We ran SOGGA on a Cd$_3$Te$_4$Zn(110) slab (Pmc2$_1$) (thickness t = 8.6 Å) and found that its E$_{vac}$ − E$_{VBM}$ is 5.26 eV.
We ran r²SCAN on the neutral point defect $\mathrm{V_{Sc}}$ (next to 2 C and 1 N) in CNSc$_4$Se$_2$ (P2/m) (32-atom supercell) and found that its mean radial displacement of the defect's first coordination shell (positive outward) is 0.196 Å and its greatest distance moved by any host atom is 0.218 Å.